ωB97M-V/SMD//B3LYP-D4 with no outer waters predicts that the aqueous species Ce(C2H7O7P2)(H2O)6²⁺ (square antiprismatic, doublet, ligand bound by 2 phosphoryl O, protonated at alcohol O and phosphoryl O ×3; ligand, in any protonation state: 1-hydroxyethane-1,1-diphosphonate) has an intrinsic atomic orbital charge on Ce of 1.50 e, an intrinsic atomic orbital charge on the 1-hydroxyethane-1,1-diphosphonate ligand of -0.40 e, a mean intrinsic atomic orbital charge per water ligand of 0.15 e, an intrinsic atomic orbital charge on the most positive H of 0.451 e and a spin population on Ce of 1.00.
ωB97M-V/SMD//B3LYP-D4 with no outer waters gives aqueous [Ce(C4H5NO4)(H2O)6]⁺ (tricapped trigonal prismatic, doublet, ligand bound by 1 amine N and 2 carboxyl O; ligand, in any protonation state: iminodiacetate) (remark: a structure keeps a stray imaginary mode) an intrinsic atomic orbital charge on Ce of 1.38 e, an intrinsic atomic orbital charge on the iminodiacetate ligand of -1.28 e, a mean intrinsic atomic orbital charge per water ligand of 0.15 e, an intrinsic atomic orbital charge on the most positive H of 0.425 e and a spin population on Ce of 1.01.